First-principles data

Crystal  Space group  Case  Method  Remark  Result
rhombohedral Ba2SrCu3As3  R32, rhombohedral  -  DFT-HSE06  doubtful  computed VBM–CBM gap 0.5 eV
orthorhombic SnGe5  Cmc2_1, orthorhombic  (100) face, hydrogen-terminated film, 12.3 Å thick  DFT-r2SCAN  -  EA 3.4 eV
orthorhombic CsCNSe  Pnma, orthorhombic  (100) face, slab thickness = 8.1 Å  HSEsol  -  VBM depth below vacuum 6.0 eV
monoclinic CaLa3Ti4O12  Pm, monoclinic  -  DFT-PBEsol  -  density of states within about 0.4 eV of the Fermi energy 0.391 states/eV per atom